According to r2SCAN, Ni3Si [Pm-3m] (partner: Zn(0001)) has a work of adhesion at the interface with Zn(0001) calculated with the r2SCAN functional of 2.28 J/m2.
At the r2SCAN level, h-heptachromium tricarbide [P6<sub>3</sub>mc, no. 186] (partner: Zn(0001)) shows a work of adhesion at the interface with Zn(0001) calculated with the r2SCAN functional of 2.49 J/m2 and a wetting ratio W<sub>ad</sub>/2γ with Zn(0001) (r²SCAN) of 3.20.
At the r2SCAN level, L12 Ti3Al [Pm-3m] (partner: Zn(0001), face: (1 1 1)) shows a work of adhesion at the interface with Zn(0001) calculated with the r2SCAN functional of 2.21 J/m2, a wetting ratio W<sub>ad</sub>/2γ with Zn(0001) (r²SCAN) of 2.84 and a r²SCAN-calculated excess energy per unit area of the interface with Zn(0001) of 0.26 J/m2.
At the r2SCAN level, L12 AlCu<sub>3</sub> shows a work of adhesion at the interface with Zn(0001) calculated with the r2SCAN functional of 1.73 J/m2, a r²SCAN-calculated excess energy per unit area of the interface with Zn(0001) of 0.14 J/m2 and a wetting ratio W<sub>ad</sub>/2γ with Zn(0001) (r²SCAN) of 2.22.
At the r2SCAN level, W4Mn3Fe5 [P-6m2] (partner: Zn(0001)) shows a work of adhesion at the interface with Zn(0001) calculated with the r2SCAN functional of 3.39 J/m2.
At the r2SCAN level, FeMn [Pmma, no. 51] shows a work of adhesion at the interface with Zn(0001) calculated with the r2SCAN functional of 2.45 J/m2, a r²SCAN-calculated excess energy per unit area of the interface with Zn(0001) of -0.24 J/m2 and a wetting ratio W<sub>ad</sub>/2γ with Zn(0001) (r²SCAN) of 3.15.
According to r2SCAN, C<sub>3</sub>W<sub>7</sub> [P6<sub>3</sub>, no. 173] (partner: Zn(0001)) has a work of adhesion at the interface with Zn(0001) calculated with the r2SCAN functional of 2.77 J/m2, a wetting ratio W<sub>ad</sub>/2γ with Zn(0001) (r²SCAN) of 3.56 and a r²SCAN-calculated excess energy per unit area of the interface with Zn(0001) of 1.21 J/m2.